Simulation summary

Task: estimate the r²SCAN + T-matrix and Boltzmann transport result for a W<sub>Sn</sub> center in rutile SnO<sub>2</sub> in P4<sub>2</sub>/mnm (charge +2, no free-carrier scattering, 1e20 defects/cm³, averaged over directions) (remark: this method missed its lab check on dopants that give free carriers; the defect's scattering is probably a little low; the change in the bonds probably reaches beyond the atoms calculated).
Answer: lattice thermal conductivity at 300 K (free paths limited by boundaries to 20 nm) 9.72 W/(m K), lattice thermal conductivity at 300 K (free paths limited by boundaries to 100 nm) 16.7 W/(m K) and lattice thermal conductivity at 300 K (free paths limited by boundaries to 1000 nm) 25.1 W/(m K)

Q: What does scalar-relativistic ωB97M-V give for a free pair of neutral sodium and vanadium atoms (lowest electronic state found, head-on collision, by centre-of-mass energy) (remark: not checked against measurements)?
A: The distance of closest approach (at 1 eV) is 1.961 Å, the distance of closest approach (at 3 eV) is 1.720 Å, the distance of closest approach (at 10 eV) is 1.403 Å, the distance of closest approach (at 30 eV) is 1.149 Å, the distance of closest approach (at 100 eV) is 0.861 Å and the distance of closest approach (at 300 eV) is 0.606 Å.

Task: estimate the r2SCAN result for an O atom (of a hydroxyl; neighbours In at 2.11 Å (which has 4 O), In at 2.18 Å (6 O); H at 0.992 Å; 0.99 Å from the defect) at an O vacancy holding two H (charge +2; as one H on metal and a hydroxyl; the missing O was bonded to 2 In and 2 Zn; nearest metals Zn at 1.9 Å, In at 2.0 Å, In at 2.3 Å, Zn at 3.0 Å and Zn at 3.5 Å) in amorphous In-Zn-O with In:Zn = 1:2 (remark: such values missed their lab check; a learned potential made the glass; the sign means little, as η is near 1).
Answer: quadrupole coupling C_Q of ¹⁷O 5.61 MHz and field-gradient asymmetry η 0.86

Task: estimate the LAK on r²SCAN geometries result for an O atom (neighbours Ga at 1.86 Å (which has 4 O), Ga at 1.87 Å (4 O), Zn at 2.32 Å (5 O), In at 2.42 Å (4 O); 3.23 Å from the defect) at an O vacancy (charge 0; the missing O was bonded to 1 In and 1 Ga; nearest metals Ga at 1.6 Å, In at 1.7 Å, Ga at 2.8 Å, Zn at 3.0 Å and Ga at 3.7 Å) in non-crystalline In–Ga–Zn oxide with [In]:[Ga]:[Zn] = 1:4:1 (remark: such values missed their lab check; a learned potential made the glass).
Answer: quadrupole coupling C_Q of ¹⁷O 4.50 MHz and field-gradient asymmetry η 0.55

Q: What does CCSD(T)//ωB97X-D3(BJ) give for the gas-phase dissociative ionization e⁻ + BF3(OMe2) → BF3 + Me2O⁺ + 2 e⁻ (remark: not checked against measurements)?
A: The thermochemical threshold energy at 0 K is 10.53 eV.

Task: estimate the r2SCAN result for an O atom (bonded to 3 Ga; 3.81 Å from the defect) at an O vacancy (charge +2; the missing O was bonded to 1 Ga and 2 Zn; nearest metals Zn at 2.4 Å, Zn at 2.6 Å, Ga at 2.8 Å, Ga at 3.4 Å and Ga at 3.4 Å) in non-crystalline In–Ga–Zn oxide with [In]:[Ga]:[Zn] = 1:3:2 (remark: not checked against measurements; a learned potential made the glass; without the cell's charged background, about 0.2 eV higher per unit of positive charge; with the core hole its sign may differ).
Answer: initial-state O 1s binding-energy shift (relative to its element's mean in the defect-free film) 0.29 eV and initial-state O 1s binding-energy shift (relative to the same atom without the defect) 0.06 eV

Q: What does RPBE//rev-vdW-DF2 give for SiHCl on W(110) (remark: the same calculation in rev-vdW-DF2 missed its lab check; some starts fell apart, so it may be short-lived)?
A: The formation energy (against SiH4(g), HCl(g) and H2(g)) is -2.32 eV.

Q: What does RPBE-D3//r²SCAN+rVV10 give for adsorbed RuO<sub>4</sub> on a dried amorphous SiO<sub>2</sub> surface having strained, exposed Si atoms and 1.4 free OH groups per nm² (coverage 0.69 per nm², intact) (remark: the same calculation in r2SCAN+rVV10 missed its lab check; one small patch, and a learned potential made the glass; the surface is metastable, as it has a lower form)?
A: The adsorption energy (negative if bound) is -0.51 eV.